Simulation summary

formula & space group & case & method & O-induced change in net cell magnetic moment (one atom added) [Bohr magnetons] \\
\hline
tetragonal Nb$_5$Ge$_3$ & - & O$_{i}$ center & MS2 & 0.00 \\
C40 NbSi2 & P6222 & interstitial O & r2SCAN meta-GGA & 0.00 \\
Nb$_5$In & P4/mmm, No. 123 & O$_{i}$ center & r2SCAN meta-GGA & 0.00 \\
Hf$_2$ReIr & Amm2, No. 38 & O$_{i}$ center & r2SCAN meta-GGA & 0.00 \\